Calculated properties

ordered PbSnSeTe0.5S0.5 in Cm (-1.6% axial strain in the [010] direction) was studied in HSE06 hybrid DFT (remark: doubtful: the cells may differ in a second way, such as a distortion that only some of them made, so their differences needn't come from the stated change), where its calculated smallest direct gap equals 0.548 eV, its energy relative to the unstrained cell equals 2.100 meV/atom and its uniaxial stress, positive in tension equals -1.005 GPa.
TaInO4 in I4_1md was studied in r2SCAN+D3(BJ), where its calculated smallest direct gap equals 3.321 eV.